formula	case	theory	remark	core-level Si 2p3/2 binding energy (from the vacuum level of the adsorbate-free surface, calibrated to one measured line) [eV]	core-level Si 2p3/2 binding-energy shift (relative to the substrate's own line) [eV]
Si(100)-(2×1), with one Cl on each dimer atom	surface Si atom (bonded to Cl and 2 Si, and to C of the adsorbate; 1.8 Å below the adsorbate-free surface's top heavy atom) beside reacted CF3COOH (inserted into a surface Si-Si bond), coverage 0.85 per nm²	PBEsol ΔSCF on r2SCAN+rVV10 geometries	other products may be lower	106.00	1.00